1. amorphous SiO2 with 4.1 OH per nm², N atom (in a molecule with no bond to the surface; bonded to 2 H and C; accepting an H bond from O) of intact adsorbed (3-aminopropyl)triethoxysilane, coverage 0.69 per nm²: PBEsol ΔSCF on r2SCAN+rVV10 geometries (remark: its lab check passed, but had no case like this; one small patch, and a learned potential made the glass; the surface is metastable, as it has a lower form) N 1s XPS binding energy referred to the vacuum level of the surface before adsorption and calibrated to a single measured peak 405.05 eV
2. Si3N4 (amorphous, 4.3 NH2 + 4.3 NH per nm²), surface N atom (bonded to H and Si, and to O of the adsorbate; 0.6 Å below the adsorbate-free surface's top heavy atom) beside adsorbed atomic O, coverage 0.86 per nm²: HSE06 ΔSCF on r2SCAN+rVV10 geometries (remark: its lab check passed, but had no case like this; one small patch, and a learned potential made the glass; the surface is metastable, as it has a lower form; a bond of the surface opens; less sure, as electrons probably drifted into a level that the hole pulls down) N 1s XPS binding energy referred to the vacuum level of the surface before adsorption and calibrated to a single measured peak 403.32 eV, N 1s relative binding energy (substrate line set to zero) 2.25 eV